Calculations on YPt3Al9 (R32) with r2SCAN yield an yttrium 4d occupation number per atom of 2.4, an occupied Y 4d band center relative to the Fermi level of -2.51 eV, a platinum 5d occupation number per atom of 9.0, an occupied Pt 5d band center relative to the Fermi level of -4.86 eV, an aluminum 3p occupation number per atom of 2.2 and an occupied Al 3p band center relative to the Fermi level of -3.87 eV.
Calculations on Ba4Zn3Ge5 (P-6m2) with r2SCAN yield a germanium 4p occupation number per atom of 3.8 and an occupied Ge 4p band center relative to the Fermi level of -1.97 eV.
With r2SCAN, we obtain for NbO(AsO4) (P4/n) an oxygen 2p occupation number per atom of 4.9 and a barycentre of the filled part of the O 2p band referenced to the valence band edge Ev of -2.27 eV.
With r2SCAN, we obtain for Ba2MgIn4Al3 (P-4m2) an aluminum 3p occupation number per atom of 2.4 and an occupied Al 3p band center relative to the Fermi level of -2.83 eV.
With r²SCAN+rVV10, we obtain for CsSbTe2 (P2_1/c) a cesium 5p occupation number per atom of 6.0, a barycentre of the filled part of the Cs 5p band referenced to the valence band edge Ev of -8.58 eV, an antimony 5s occupation number per atom of 1.8, a barycentre of the filled part of the Sb 5s band referenced to the valence band edge Ev of -8.83 eV, an antimony 5p occupation number per atom of 2.9 and a tellurium 5s occupation number per atom of 1.8.
Calculations on C14H8Cl5O3PS (P-1) with r²SCAN+rVV10 yield an oxygen 2p occupation number per atom of 4.5, a barycentre of the filled part of the O 2p band referenced to the valence band edge Ev of -5.29 eV, a sulfur 3p occupation number per atom of 4.5, a barycentre of the filled part of the S 3p band referenced to the valence band edge Ev of -1.45 eV, a chlorine 3p occupation number per atom of 5.0 and a barycentre of the filled part of the Cl 3p band referenced to the valence band edge Ev of -2.97 eV.
With r²SCAN+U+rVV10, we obtain for KFe2Cl6 (P-1) a potassium 3p occupation number per atom of 6.0, a barycentre of the filled part of the K 3p band referenced to the valence band edge Ev of -12.22 eV, an iron 3d occupation number per atom of 6.0, a barycentre of the filled part of the Fe 3d band referenced to the valence band edge Ev of -4.85 eV, a chlorine 3p occupation number per atom of 5.6 and a barycentre of the filled part of the Cl 3p band referenced to the valence band edge Ev of -2.50 eV.
Calculations on La3Pd4Si2 (C2/m) with r2SCAN yield a silicon 3p occupation number per atom of 2.9 and an occupied Si 3p band center relative to the Fermi level of -2.84 eV.
With r2SCAN, we obtain for BaPtP (P2_13) a barium 5p occupation number per atom of 6.0, an occupied Ba 5p band center relative to the Fermi level of -13.77 eV, a platinum 5d occupation number per atom of 9.1, an occupied Pt 5d band center relative to the Fermi level of -3.79 eV, a phosphorus 3p occupation number per atom of 4.1 and an occupied P 3p band center relative to the Fermi level of -3.84 eV.
With r²SCAN+rVV10, we obtain for GaSiTe4 (I-4) a gallium 4s occupation number per atom of 1.2, an occupied Ga 4s band center relative to the Fermi level of -7.01 eV, a gallium 4p occupation number per atom of 2.0, a silicon 3p occupation number per atom of 2.5, a tellurium 5s occupation number per atom of 1.8 and an occupied Te 5s band center relative to the Fermi level of -10.76 eV.
Calculations on PdGeS3 (Cmc2_1) with r²SCAN+rVV10 yield a palladium 4d occupation number per atom of 8.9, a barycentre of the filled part of the Pd 4d band referenced to the valence band edge Ev of -2.92 eV, a germanium 4s occupation number per atom of 1.2, a barycentre of the filled part of the Ge 4s band referenced to the valence band edge Ev of -10.68 eV, a germanium 4p occupation number per atom of 2.2 and a sulfur 3p occupation number per atom of 4.5.
With r2SCAN, we obtain for La4Rh2Ag (Cc) a silver 4d occupation number per atom of 9.7 and an occupied Ag 4d band center relative to the Fermi level of -5.28 eV.